Cr₂AlAs [P2₁] / PBEsol / electronic DOS in a window of about ±0.2 eV centered on the Fermi energy 0.918 states/eV per atom / spin polarization near the Fermi level 16.21 % / highest spin moment of any atom 1.172 Bohr magnetons
ordered Hf₀.₇₅Zr₀.₂₅O₂ [Amm2] / PET-OMat-S (machine-learned potential) / mean atomic volume 11 Å3/atom
Co2NiSi6 [P-3m1], -3.6% biaxial strain in the (0001) plane / SevenNet-0 (machine-learned potential) / mean atomic volume 13 Å3/atom
Mn7Co5O16 [C2] / PBE+U / highest spin moment of any atom 4.530 Bohr magnetons
Ni3Cu3Sn2 [Pm] / MACE-MPA-0 (machine-learned potential) / lowest optical phonon frequency at Γ (imaginary shown as negative) 77.60 cm-1
FeNiSi₂O₆ [R3̄], +2% biaxial strain parallel to (0001) / PBE / electronic DOS in a window of about ±0.2 eV centered on the Fermi energy 0.493 states/eV per atom / spin polarization near the Fermi level -100 % / highest spin moment of any atom 3.724 Bohr magnetons / strain energy E_s 6.972 meV atom⁻¹ / average in-plane normal stress (+ tensile, − compressive) 5.262 GPa
ordered GaP₀.₅Sb₀.₅ [P4̄m2], +1% biaxial strain parallel to (001) / PBE0 / theoretical electronic band gap 1.6 eV
SrCaTiSnO₆ [I4̄], -1.5% biaxial strain parallel to (100) / PBE / c-axis length 7.948 angstrom / mass density 5.255 g cm⁻³ / average nearest-neighbour interatomic distance 2.076 angstrom / minimum first-shell coordination distance d_min of Sr 2.571 angstrom / largest Sr–ligand distance in the first coordination shell 3.079 angstrom / out-of-plane strain normal to (100) 1.198 %
Cs₃Bi [Fm3̄m], pressurized to 2 GPa / SevenNet-l3i5 (machine-learned potential) / mean atomic volume 46 Å3/atom
Ti3IrSi4 [Pm] / r2SCAN / electronic DOS in a window of about ±0.2 eV centered on the Fermi energy 0.487 states/eV per atom
KFeSe₂ [C2/c], +1.5% biaxial strain parallel to (001) / PBEsol / mean atomic volume 26 Å3/atom
L21 LaAg₂In, +2.25% biaxial strain parallel to (110) / PBE / theoretical electronic band gap 0.0 eV
Au₅CuSn₆ [P3̄m1] / LDA / electronic DOS in a window of about ±0.4 eV centered on the Fermi energy 0.341 states/eV per atom
AlCl₃ [C2/m], +2.4% biaxial strain parallel to (001) / LDA / direction-averaged hole mass m_h (harmonic mean) 1.604 m0
MoSeTe [P6̄m2], (0001) in-plane biaxial strain of -3%, no out-of-plane cell relaxation / rev-vdW-DF2 (remark: without LO-TO splitting) / maximum zone-center phonon frequency (no LO-TO splitting) 341 cm-1
ordered Ge₀.₅Si₀.₅O₂ [Cc], -0.8% biaxial strain parallel to (001) / PET-MAD-S 1.6 (machine-learned potential) / mean atomic volume 15 Å3/atom
ordered HgSe₀.₂₅Te₀.₇₅ [P4̄m2] / r2SCAN / lowest optical phonon frequency at Γ (imaginary shown as negative) 10.81 cm-1
ordered Ta₀.₅Nb₀.₅Ru₃ [P4/mmm], sheared by +2.4% between the [001] and [110] axes / TPSS / electronic DOS in a window of about ±0.2 eV centered on the Fermi energy 1.148 states/eV per atom
Zn5SeTe4 [Imm2], +1.5% biaxial strain in the (001) plane / r2SCAN / mean atomic volume 28 Å3/atom
ilmenite-type MnGeO3 [R-3], at 5 GPa / r2SCAN / relative volume change -2.536 %
Na₂ZnBr₄ [Pnma], -2.25% biaxial strain parallel to (001) / PBEsol / theoretical minimum direct band gap 3.700 eV
Sr2ZrTiO6 [Pmm2], at 2 GPa / PBEsol / CBM effective mass 1.85 m0
MgCd3S2Se2 [Cm], -2% biaxial strain in the (001) plane / PBEsol / largest S–ligand distance in the first coordination shell 2.558 angstrom / out-of-plane strain normal to (001) 2.563 %
Ti₄Pt₃NiSi₈ [Pm], ε_[001] = +2%, uniaxial / PBE / cell parameter a 5.753 angstrom / b lattice parameter 3.602 angstrom / c-axis length 11.95 angstrom / mass density 7.127 g cm⁻³ / average nearest-neighbour interatomic distance 2.448 angstrom / minimum first-shell coordination distance d_min of Pt 2.408 angstrom